Computed values

[DFT-r2SCAN] RuCoSc (Imma): spin polarization of the current (negative for minority spin) = 0.00 %, lowest plasma frequency ω_p along any direction = 2.98 eV, maximum directional plasma frequency ω_p,max = 4.28 eV, resistivity scaling figure of merit ρ_0 × λ = 15.4 10⁻¹⁶ Ω m², best-axis resistivity scaling figure of merit ρ_0 × λ = 12.1 10⁻¹⁶ Ω m², product of bulk resistivity and mean free path along the least favourable axis = 24.3 10⁻¹⁶ Ω m²
[DFT-r2SCAN] CrMo2B2 (P4/mbm): spin polarization of the current (negative for minority spin) = 0.00 %, lowest plasma frequency ω_p along any direction = 2.58 eV, maximum directional plasma frequency ω_p,max = 3.26 eV, resistivity scaling figure of merit ρ_0 × λ = 16.7 10⁻¹⁶ Ω m², best-axis resistivity scaling figure of merit ρ_0 × λ = 15.7 10⁻¹⁶ Ω m², product of bulk resistivity and mean free path along the least favourable axis = 19.0 10⁻¹⁶ Ω m²
[DFT-r2SCAN] Bi3PbBa4O12 (C2/m): spin polarization of the current (negative for minority spin) = 0.00 %, lowest plasma frequency ω_p along any direction = 1.94 eV, maximum directional plasma frequency ω_p,max = 2.84 eV, resistivity scaling figure of merit ρ_0 × λ = 58.3 10⁻¹⁶ Ω m², best-axis resistivity scaling figure of merit ρ_0 × λ = 42.3 10⁻¹⁶ Ω m², product of bulk resistivity and mean free path along the least favourable axis = 82.5 10⁻¹⁶ Ω m²
[r2SCAN+rVV10] MoTe2 (P2_1/m): spin polarization of the current (negative for minority spin) = 0.00 %, rms Fermi velocity = 2.19 10⁵ m/s, lowest plasma frequency ω_p along any direction = 0.79 eV, resistivity scaling figure of merit ρ_0 × λ = 113.0 10⁻¹⁶ Ω m², best-axis resistivity scaling figure of merit ρ_0 × λ = 97.3 10⁻¹⁶ Ω m², product of bulk resistivity and mean free path along the least favourable axis = 158.0 10⁻¹⁶ Ω m²
[DFT-r2SCAN] Nb3C (P6_322): spin polarization of the current (negative for minority spin) = 0.00 %, lowest plasma frequency ω_p along any direction = 2.71 eV, maximum directional plasma frequency ω_p,max = 4.62 eV, resistivity scaling figure of merit ρ_0 × λ = 15.1 10⁻¹⁶ Ω m², best-axis resistivity scaling figure of merit ρ_0 × λ = 8.6 10⁻¹⁶ Ω m², product of bulk resistivity and mean free path along the least favourable axis = 24.2 10⁻¹⁶ Ω m²
[r2SCAN+rVV10] Sn2TlTe3 (Immm): spin polarization of the current (negative for minority spin) = 0.00 %, rms Fermi velocity = 6.74 10⁵ m/s, lowest plasma frequency ω_p along any direction = 3.35 eV, resistivity scaling figure of merit ρ_0 × λ = 21.0 10⁻¹⁶ Ω m², best-axis resistivity scaling figure of merit ρ_0 × λ = 13.6 10⁻¹⁶ Ω m², product of bulk resistivity and mean free path along the least favourable axis = 28.9 10⁻¹⁶ Ω m²
[DFT-r2SCAN] Rh2Mo (Pnma): spin polarization of the current (negative for minority spin) = 0.00 %, lowest plasma frequency ω_p along any direction = 3.36 eV, maximum directional plasma frequency ω_p,max = 4.51 eV, resistivity scaling figure of merit ρ_0 × λ = 13.4 10⁻¹⁶ Ω m², best-axis resistivity scaling figure of merit ρ_0 × λ = 10.7 10⁻¹⁶ Ω m², product of bulk resistivity and mean free path along the least favourable axis = 16.2 10⁻¹⁶ Ω m²
[DFT-r2SCAN] YCu2P2 (P-3m1): spin polarization of the current (negative for minority spin) = 0.00 %, lowest plasma frequency ω_p along any direction = 4.61 eV, maximum directional plasma frequency ω_p,max = 4.86 eV, resistivity scaling figure of merit ρ_0 × λ = 12.8 10⁻¹⁶ Ω m², best-axis resistivity scaling figure of merit ρ_0 × λ = 12.6 10⁻¹⁶ Ω m², product of bulk resistivity and mean free path along the least favourable axis = 12.9 10⁻¹⁶ Ω m²
[DFT-r2SCAN] WC-type HfN: spin polarization of the current (negative for minority spin) = 0.00 %, lowest plasma frequency ω_p along any direction = 0.50 eV, maximum directional plasma frequency ω_p,max = 0.90 eV, resistivity scaling figure of merit ρ_0 × λ = 239.0 10⁻¹⁶ Ω m², best-axis resistivity scaling figure of merit ρ_0 × λ = 153.7 10⁻¹⁶ Ω m², product of bulk resistivity and mean free path along the least favourable axis = 330.9 10⁻¹⁶ Ω m²
[DFT-r2SCAN] Al2CaSi2 (P-3m1): spin polarization of the current (negative for minority spin) = 0.00 %, lowest plasma frequency ω_p along any direction = 0.90 eV, maximum directional plasma frequency ω_p,max = 1.52 eV, resistivity scaling figure of merit ρ_0 × λ = 115.8 10⁻¹⁶ Ω m², best-axis resistivity scaling figure of merit ρ_0 × λ = 94.3 10⁻¹⁶ Ω m², product of bulk resistivity and mean free path along the least favourable axis = 212.3 10⁻¹⁶ Ω m²
[DFT-r2SCAN] InTaS2 (P-6m2): spin polarization of the current (negative for minority spin) = 0.00 %, lowest plasma frequency ω_p along any direction = 2.86 eV, maximum directional plasma frequency ω_p,max = 4.04 eV, resistivity scaling figure of merit ρ_0 × λ = 21.9 10⁻¹⁶ Ω m², best-axis resistivity scaling figure of merit ρ_0 × λ = 18.1 10⁻¹⁶ Ω m², product of bulk resistivity and mean free path along the least favourable axis = 38.0 10⁻¹⁶ Ω m²
[r2SCAN+rVV10] NaSn3Se4 (Cmmm): spin polarization of the current (negative for minority spin) = 0.00 %, rms Fermi velocity = 4.05 10⁵ m/s, lowest plasma frequency ω_p along any direction = 2.60 eV, resistivity scaling figure of merit ρ_0 × λ = 28.5 10⁻¹⁶ Ω m², best-axis resistivity scaling figure of merit ρ_0 × λ = 24.8 10⁻¹⁶ Ω m², product of bulk resistivity and mean free path along the least favourable axis = 33.9 10⁻¹⁶ Ω m²